DFT-r2SCAN predicts that CsCmNb2O7 (Pmc21) has an electron effective mass m_n* (density of states) of 2.6 m_e, an effective density of states in the conduction band at 300 K of 1.1e+20 cm^-3, an energy of the next same-spin conduction band above the lowest conduction band of 0.01 eV, a hole effective mass of 6.3 m_e, a m_dh* of 6.8 m_e and a N_V (300 K) of 4.5e+20 cm^-3.

DFT-r2SCAN gives K3NpO6H2 (Pccn) an electron effective mass m_n* (density of states) of 48 m_e, an effective density of states in the conduction band at 300 K of 8.3e+21 cm^-3, an energy difference between the first and second conduction bands of 0.00 eV, a hole effective mass of 5.1 m_e, a m_dh* of 4.3 m_e and a N_V (300 K) of 2.2e+20 cm^-3.

r²SCAN+rVV10 gives Na2MgPuTe4 (P2/m) an electron effective mass m_n* (density of states) of 7.0 m_e, an effective density of states in the conduction band at 300 K of 4.7e+20 cm^-3, an energy of the next same-spin conduction band above the lowest conduction band of 0.02 eV, a hole effective mass of 2.0 m_e, a m_dh* of 3.4 m_e and a N_V (300 K) of 1.6e+20 cm^-3.

r²SCAN+rVV10 predicts that ordered RbMg0.5Zn0.5P (Ibam) has an electron effective mass m_n* (density of states) of 0.43 m_e, an effective density of states in the conduction band at 300 K of 7.2e+18 cm^-3, an energy difference between the first and second conduction bands of 0.41 eV, a hole effective mass of 0.73 m_e, a m_dh* of 2.0 m_e and a N_V (300 K) of 7e+19 cm^-3.